At the DFT-r2SCAN level, N$_{\mathrm{i}}$-Ti$_{\mathrm{Hf}}$ in monoclinic HfO$_{2}$ (net magnetization 0 μB (q = +3), 1 μB (q = +2), metastable geometry for q = +3) (remark: the host also self-traps holes; such energies were too low in their lab check) shows a vertical optical ionization energy, hole to the valence band, initial charge state +3 of 1.80 eV.

At the DFT-HSE06 level, V$_{\mathrm{O}}$-F$_{\mathrm{O}}$ in alpha-Al$_{2}$O$_{3}$ (spin-polarized, total moment 1 μB at charge state 0 and 0 μB at charge state -1) (remark: such energies were too low in their lab check) shows a vertical excitation energy from the defect level to the CBM, initial charge state -1 of 2.40 eV and a vertical photoluminescence energy for hole capture at charge -1 of 5.71 eV.

At the DD-r²SCAN level, V$_{\mathrm{Si}}$-P$_{\mathrm{Si}}$ in alpha-quartz SiO$_{2}$ (P3$_{2}$21, trigonal) (spin-polarized, total moment 0 μB at charge state -1 and 1 μB at charge state -2) (remark: a lower electronic state was found; one charge is never the lowest (negative U); such values missed their lab check) shows a vertical excitation energy from the defect level to the CBM, initial charge state -2 of 8.80 eV and a vertical photoluminescence energy for hole capture at charge -2 of 1.78 eV.